Formula & Space group & System & Functional & Remark & Result \\
\hline
MoVS$_{2}$Se$_{2}$ & P-6m2 & substitutional bismuth impurity at the molybdenum site, 1 of 4 replaced & rVV10 & - & cell length a 3.367 Å; length of lattice vector c 12.47 Å; mean distance between the dopant and its 6 nearest neighbours 2.824 Å; relative change in volume per atom 4.447 % \\
(100) HfPd$_{2}$Si$_{2}$ surface & I4/mmm & d$_{slab}$ = 3.9 Å & WC & - & WF 4.56 eV \\
(110) Pt$_{3}$Ag$_{7}$ surface & Pmm2 & d$_{slab}$ = 9.2 Å & vdW-DF-cx & doubtful: it includes the strain energy of another functional's geometry & surface energy per unit area 1.49 J/m² \\
Hf$_{5}$CuSb$_{3}$ & P6$_{3}$/mcm & - & HSE & - & density of states within about 0.4 eV of the Fermi energy 0.424 states/eV per atom \\
(100) AgCuZn$_{2}$ surface & I-4m2 & d$_{slab}$ = 3.7 Å & SCAN+rVV10 & doubtful: it includes the strain energy of another functional's geometry & surface energy per unit area 1.41 J/m² \\
Ti$_{3}$Pd$_{2}$PtGe$_{2}$Si & Amm2 & - & PET-OMat-S (machine-learned potential) & - & transverse acoustic velocity v$_{T}$ in polycrystalline form 2.727 km/s; Debye temperature Θ$_{D}$ from the average sound velocity 364.5 K \\
Ta$_{3}$Mo$_{2}$Fe & P4/mmm & - & HSE & - & computed E$_{gap}$ 0.00 eV \\
KBr$_{3}$ & R-3m & neutral vacancy on the bromine sublattice (2-fold site), Br-rich case, periodic cell with 32 atoms & r²SCAN & - & energy of formation 1.42 eV \\
SrPt$_{3}$ & R-3m & neutral interstitial oxygen, Sr-rich case, periodic cell with 36 atoms & MS-PBEl & doubtful: it includes the strain energy of another functional's geometry & energy of formation -0.28 eV \\
Sc$_{6}$Ag$_{5}$AuAl$_{6}$ & P3 & - & HSE & - & density of states within about 0.4 eV of the Fermi energy 0.269 states/eV per atom; ScAuAl–ScAgAl mixing energy (P-62c endmembers as reference) -4.748 meV per atom \\
(11-20) LaCrAs$_{2}$ surface & R-3m & d$_{slab}$ = 4.0 Å & GGA-PBEsol & - & WF 3.46 eV \\
tetragonal SiS2 & I-42d & Au substituting for Si, 1 in 8 & mTASK & - & net spin magnetic moment per cell 0.996 μB; largest local magnetic moment (spin contribution) 0.148 μB \\
Li$_{3}$As & P6$_{3}$/mmc & neutral interstitial argon, As-rich case, periodic cell with 24 atoms & rev-vdW-DF2 & doubtful: it includes the strain energy of another functional's geometry & energy of formation 2.38 eV \\
TiTa2Mo & Immm & (010) surface, 9.2 Å film & r2SCAN+SOC & - & WF 4.75 eV \\
(100) CaNiCN surface & P4/nmm & d$_{slab}$ = 8.6 Å & r²SCAN & - & ⟨d$_{NN}$⟩ 1.759 Å; film thickness t from the outermost nuclear positions 6.977 Å; shortest interatomic distance 1.251 Å \\
tetradymite-type Sb$_{2}$SeTe$_{2}$ & - & substitutional lutetium impurity at the antimony site, 1 of 14 replaced & PET-OMat-S+D3(BJ) (machine-learned potential) & - & substitutional energy -3.16 eV \\